First-principles data

At the DFT (r2SCAN) level, Mg2SiB6 (P6/mmm) shows a width of the clear window above the lowest plasmon of 0.00 eV, a width of the hyperbolic range of photon energy of 0.19 eV, a chroma C* of 3, a lightness L* of 77, a redness a* of -2 and a yellowness b* of -2.
According to DFT (r2SCAN), MnAl3N4 (P-43m) has a width of the clear window above the lowest plasmon of 0.35 eV, a width of the hyperbolic range of photon energy of 0.00 eV, a chroma C* of 20, a lightness L* of 35, a redness a* of 7 and a yellowness b* of -19.
According to DFT (r2SCAN), Li3Y13O10N6 (R-3m) has a width of the clear window above the lowest plasmon of 1.49 eV, a width of the hyperbolic range of photon energy of 0.66 eV, a chroma C* of 52, a lightness L* of 46, a redness a* of 45 and a yellowness b* of 26.
At the DFT (r2SCAN) level, CaLa4O6 (C2/m) shows a width of the clear window above the lowest plasmon of 0.00 eV, a width of the hyperbolic range of photon energy of 1.08 eV, a chroma C* of 41, a lightness L* of 49, a redness a* of 20 and a yellowness b* of 35.
According to DFT (r2SCAN), RbK3Si8 (P6/mmm) has a width of the clear window above the lowest plasmon of 0.63 eV, a width of the hyperbolic range of photon energy of 1.06 eV, a chroma C* of 23, a lightness L* of 42, a redness a* of 3 and a yellowness b* of -22.
According to DFT (r2SCAN), Sr2TaO4 (I4/mmm) has a width of the clear window above the lowest plasmon of 2.96 eV, a width of the hyperbolic range of photon energy of 0.24 eV, a chroma C* of 32, a lightness L* of 38, a redness a* of 28 and a yellowness b* of 16.
According to DFT (r2SCAN), K2GeH3 (P3m1) has a width of the clear window above the lowest plasmon of 1.63 eV, a width of the hyperbolic range of photon energy of 1.00 eV, a chroma C* of 27, a lightness L* of 39, a redness a* of 7 and a yellowness b* of 26.
At the DFT (r2SCAN) level, CuZnSe2 (P-4m2) shows a width of the clear window above the lowest plasmon of 0.00 eV, a width of the hyperbolic range of photon energy of 0.20 eV, a chroma C* of 23, a lightness L* of 31, a redness a* of 14 and a yellowness b* of -17.
At the DFT (r2SCAN) level, Ca4DyO5 (I4/m) shows a width of the clear window above the lowest plasmon of 3.41 eV, a width of the hyperbolic range of photon energy of 0.00 eV, a chroma C* of 69, a lightness L* of 36, a redness a* of 58 and a yellowness b* of 37.
According to DFT (r2SCAN), Ba3LaSn4O12 (Im-3m) has a width of the clear window above the lowest plasmon of 3.01 eV, a width of the hyperbolic range of photon energy of 0.00 eV, a chroma C* of 15, a lightness L* of 25, a redness a* of -4 and a yellowness b* of -14.
At the DFT (r2SCAN) level, KLiMgSbP (P4/nmm) shows a width of the clear window above the lowest plasmon of 0.58 eV, a width of the hyperbolic range of photon energy of 2.11 eV, a chroma C* of 60, a lightness L* of 76, a redness a* of -1 and a yellowness b* of 60.
According to DFT (r2SCAN), CaAg (Cmcm) has a width of the clear window above the lowest plasmon of 0.00 eV, a width of the hyperbolic range of photon energy of 0.00 eV, a chroma C* of 1, a lightness L* of 86, a redness a* of 0.00 and a yellowness b* of 1.
At the DFT (r2SCAN) level, Sr3La4C14 (Immm) shows a width of the clear window above the lowest plasmon of 0.55 eV, a width of the hyperbolic range of photon energy of 0.05 eV, a chroma C* of 51, a lightness L* of 43, a redness a* of 44 and a yellowness b* of 25.
According to DFT (r2SCAN), Ca3Sc4O8 (R-3m) has a width of the clear window above the lowest plasmon of 3.56 eV, a chroma C* of 51, a lightness L* of 36, a redness a* of 41, a yellowness b* of 30 and a least plasma energy over polarisations of 3.50 eV.
At the DFT (r2SCAN) level, ZnHf2S4 (Fd-3m) shows a width of the clear window above the lowest plasmon of 1.02 eV, a width of the hyperbolic range of photon energy of 0.00 eV, a chroma C* of 27, a lightness L* of 35, a redness a* of -1 and a yellowness b* of -27.
At the DFT (r2SCAN) level, Sr2LaO3 (P-3m1) shows a width of the clear window above the lowest plasmon of 0.32 eV, a width of the hyperbolic range of photon energy of 0.89 eV, a chroma C* of 42, a lightness L* of 44, a redness a* of 39 and a yellowness b* of 15.